HSE run on alpha-aluminium oxide in R-3c, V_Al-C_Al associate, lowest-energy configuration for each charge state (remark: the spin is unsure; the supercell may bias an open shell's anisotropy; not checked against measurements) finished: dE_f/dε for biaxial strain in the (001) plane, tension positive, q = 0 = 31 meV/%, rate of change of the formation energy with uniaxial-stress tensile strain along [100], q = 0, lowest value over orientations = 1 meV/%, dE_f/dε for uniaxial stress ∥ [100] (ε > 0 in tension, q = 0, max. over orientations) = 26 meV/%
HSE run on low quartz (silicon dioxide), Mg_Si-Ga_Si associate, lowest-energy configuration for each charge state (remark: the supercell may bias an open shell's anisotropy; not checked against measurements) finished: dE_f/dε for biaxial strain in the (001) plane, tension positive, q = 0 = -45 meV/%, rate of change of the formation energy with uniaxial-stress tensile strain along [100], q = 0, lowest value over orientations = -34 meV/%, dE_f/dε for uniaxial stress ∥ [100] (ε > 0 in tension, q = 0, max. over orientations) = 1 meV/%